BaSrSn2Se3S in P21, no. 4 / DFT-r2SCAN / enthalpy of formation: -1.41 eV/atom
TaCr2 in Fd-3m, no. 227 / DFT-r2SCAN / enthalpy of formation: 0.06 eV/atom [measured: formation enthalpy -27 kJ/mol (cubic, 298 K)]
K3Cu2Au11 in Immm, no. 71 / DFT-r2SCAN / enthalpy of formation: -0.23 eV/atom
Pt5Cd3 in Cmmm, no. 65 / DFT-r2SCAN / enthalpy of formation: -0.32 eV/atom
Tl2ScSbSe4 in R-3m, no. 166 / r²SCAN+rVV10 / enthalpy of formation: -0.91 eV/atom
Pt4Si in P4/nmm, no. 129 / DFT-r2SCAN / enthalpy of formation: -0.48 eV/atom
Cs4Rb2MgV2O8Te in P-3m1, no. 164 / DFT-r2SCAN / enthalpy of formation: -2.30 eV/atom
Cs3Ga13As10 in P42/mmc / DFT-r2SCAN / enthalpy of formation: -0.41 eV/atom
Ac7ZnGa3ThN12 in P-1, no. 2 / r²SCAN+rVV10 / enthalpy of formation: -1.23 eV/atom
Zn2ZrTi3O10 in Pbcm, no. 57 / DFT-r2SCAN / enthalpy of formation: -2.95 eV/atom
CuMgBeAlS4 in Pc, no. 7 / DFT-r2SCAN / enthalpy of formation: -1.18 eV/atom
Mg31Pd2Zr15O64 in P1, no. 1 / DFT-r2SCAN / enthalpy of formation: -3.08 eV/atom
BaCaMgTe3 in Cmcm / r²SCAN+rVV10 / enthalpy of formation: -1.67 eV/atom
Mg5Cd24SnSe30 in P1, no. 1 / HSEsol / enthalpy of formation: -0.81 eV/atom
Cr3Nb9S16 in P-3m1, no. 164 / DFT-r2SCAN / enthalpy of formation: -1.24 eV/atom
KNaSr2Ru6As6 in P4mm, no. 99 / r²SCAN+rVV10 / enthalpy of formation: -0.64 eV/atom
Ag8In3 in C2/m, no. 12 / DFT-r2SCAN / enthalpy of formation: -0.05 eV/atom
AgBi2SbO4(TeO3)2 in P-1, no. 2 / DFT-HSE06 / enthalpy of formation: -1.03 eV/atom
monoclinic V2O3 / DFT-HSE06 / enthalpy of formation: -2.77 eV/atom [measured: V2O3 (R-3c): formation enthalpy -1239 kJ/mol (298 K)]
ScTi2VO6 in R3, no. 146 / DFT-r2SCAN / enthalpy of formation: -3.23 eV/atom
anti-K2NiF4-type Ca4Sb2O / r²SCAN+rVV10 / enthalpy of formation: -1.88 eV/atom
SrCuPdAlS4 in I-4, no. 82 / DFT-HSE06 / enthalpy of formation: -1.12 eV/atom
ScZr2CN2 in P-3m1 / DFT-r2SCAN / enthalpy of formation: -1.76 eV/atom
layered LiTiO2 in R-3m, no. 166 / DFT-r2SCAN / enthalpy of formation: -2.84 eV/atom
ScNbBi2 in P-3m1, no. 164 / r²SCAN+rVV10 / enthalpy of formation: -0.26 eV/atom
Zn5I2O12 in P312, no. 149 / DFT-r2SCAN / enthalpy of formation: -0.92 eV/atom
Na12CaO7 in R-3 / r²SCAN+rVV10 / enthalpy of formation: -1.45 eV/atom
MnP-type MoAs in Pnma, no. 62 / DFT-r2SCAN / enthalpy of formation: -0.27 eV/atom
VW11O33 in P1, no. 1 / DFT-r2SCAN / enthalpy of formation: -2.31 eV/atom
HfZrC2 in Fd-3m, no. 227 / DFT-r2SCAN / enthalpy of formation: -1.04 eV/atom
Mo3Pd2 in I4/mmm, no. 139 / DFT-r2SCAN / enthalpy of formation: 0.04 eV/atom
NaSrPd4Si4 in P4/mmm, no. 123 / DFT-r2SCAN / enthalpy of formation: -0.63 eV/atom